Li2TiN2 (space group P-3m1), -1.2% uniaxial strain along [1-100] / rev-vdW-DF2 / energy relative to the unstrained cell 1.530 meV/atom / uniaxial stress, positive in tension -4.179 GPa
MoAl5 (space group P-62m) / HSE06 / density of states within about 0.2 eV of the Fermi level 0.440 states/eV per atom
AlGaTe3 (space group Cmc21) / HSE06+D3(BJ) (remark: without LO-TO splitting) / highest zone-center phonon 304 cm⁻¹
Ba2Sb (space group I4/mmm), -1% uniaxial strain along [110] / r2SCAN / energy relative to the unstrained cell 0.541 meV/atom / uniaxial stress, positive in tension -0.420 GPa
La2Zn2Sn (space group Immm) / BEEF-vdW / density of states within about 0.2 eV of the Fermi level 1.138 states/eV per atom
MgCu2SiO3Se (space group Cm) / PBEsol / shear modulus (Hill average) 19.68 GPa / Young's modulus (Hill average) 53.42 GPa / Poisson's ratio (Hill average) 0.357 / longitudinal speed of sound in a polycrystal 4.422 km/s / transverse speed of sound in a polycrystal 2.083 km/s
BaMgPd2Zn2 (space group P-3m1), +1% biaxial strain in the (11-20) plane, other dimensions held / PET-OMat-S (machine-learned potential) / energy relative to the unstrained cell 1.542 meV/atom / mean in-plane stress, positive in tension 1.087 GPa
Li3H2F (space group Immm) / HSE06 (remark: without LO-TO splitting) / highest zone-center phonon 1037 cm⁻¹
Zr2PdAl3 (space group R-3m), -1.5% uniaxial strain along [1-100] / PBEsol+DMFT / theoretical band gap 0.00 eV
LaYO3 (space group P-3m1) / HSE06+BSE / refractive index at 589 nm with excitons 2.159
CaBr2Cl2 (space group P-1) / PET-MAD-S 1.6 (machine-learned potential) / bulk modulus 15 GPa
AlBrI2 (space group Cm) / rVV10 / volume 37.4 Å³ per atom
Cs3Na3H4F2 (space group Amm2) / PBEsol / formation energy -0.91 eV per atom
PtSnSeS2 (space group C2/m) / rVV10 / bulk modulus 31 GPa
KHCl2 (space group R-3m), on the lattice of TlHCl2 / HSE06 / theoretical band gap 6.52 eV
K2Te (space group Fm-3m), +3% uniaxial strain along [001] / WC / energy relative to the unstrained cell 2.479 meV/atom / uniaxial stress, positive in tension 0.607 GPa